a free-standing (011) film of 8 cation layers cut from polar orthorhombic (Pca21) ZrO2, polar axis c, with 1 NH3 taken up on each face per 38 Å² cell | r2SCAN on r2SCAN+rVV10 geometries (remark: not checked against measurements; it may have no barrier to the lower form; sensitive to the arrangement of H; only metastable) | vacuum level (VL) offset of the +P face with respect to the −P face -1.94 eV
3-cation-layer free-standing (0001) slab of hexagonal wurtzite GaN (P63mc), 2×2 slab, positive and negative faces covered with OH⁻ and H⁺, respectively, at 3 per 35 Å² each | r2SCAN on r2SCAN+rVV10 geometries (remark: not checked against measurements; sensitive to the arrangement of H) | vacuum level (VL) offset of the +P face with respect to the −P face 2.44 eV
vacuum-separated Hf$_{0.5}$Zr$_{0.5}$O$_2$ (011) slab containing 8 cation planes and constructed from the non-centrosymmetric orthorhombic structure (space group Pca2_1), 1 × (H⁺ attached to the negative side, F⁻ to the positive side) per 37 Å² cell, Hf and Zr occupying alternate planes, polar along c | r2SCAN on r2SCAN+rVV10 geometries (remark: not checked against measurements; sensitive to the arrangement of H) | vacuum level (VL) offset of the +P face with respect to the −P face 2.49 eV
vacuum-separated HfO$_2$ (001) slab containing 6 cation planes and constructed from the non-centrosymmetric orthorhombic structure (space group Pca2_1), polarization along c, per 26 Å² cell: 4 H$_2$O on each side, 1 H⁺ removed from the positive side and added to the negative side | r2SCAN on r2SCAN+rVV10 geometries (remark: not checked against measurements; some molecules are loosely bound and turn easily; sensitive to the arrangement of H) | vacuum level (VL) offset of the +P face with respect to the −P face -0.06 eV
6-cation-layer free-standing (0001) slab of hexagonal wurtzite ZnO (P63mc), 2×2 slab model with a 36 Å² cross section, F⁻/H⁺ added to the positive/negative side, 2 per side | r2SCAN on r2SCAN+rVV10 geometries (remark: not checked against measurements; sensitive to the arrangement of H) | vacuum level (VL) offset of the +P face with respect to the −P face 2.10 eV
6-cation-layer free-standing (0001) slab of hexagonal wurtzite AlN (P63mc), 2×2 slab model with a 33 Å² cross section, F⁻/H⁺ added to the positive/negative side, 4 per side | r2SCAN+rVV10 (remark: not checked against measurements; unsure, as the film's gap is nearly or fully closed in r2SCAN+rVV10; sensitive to the arrangement of H) | vacuum level (VL) offset of the +P face with respect to the −P face 5.15 eV